## orthorhombic Sc$_2$PSe (#59), +0.75% biaxial strain in the (001) plane
DFT (PBEsol) results
density of electronic states g(E) within roughly 0.2 eV on either side of the Fermi level: 0.335 states/eV per atom
E(ε) − E(0): 1.349 meV/atom
average in-plane stress (tensile positive): 1.461 GPa

## tetragonal SnPd$_2$SrP (#107)
HSE06 hybrid DFT results
density of electronic states g(E) within roughly 0.2 eV on either side of the Fermi level: 0.304 states/eV per atom

## cubic Ru$_3$V (#221), on the lattice of VCo3
rSCAN results
density of electronic states g(E) within roughly 0.2 eV on either side of the Fermi level: 0.771 states/eV per atom
average electron speed at the Fermi level: 6.439 10⁵ m/s

## cubic CuPt$_4$U (#216)
MS1 results
remark: doubtful: the cells may be in different spin or electronic states, so their differences needn't come from the stated change
density of electronic states g(E) within roughly 0.2 eV on either side of the Fermi level: 0.860 states/eV per atom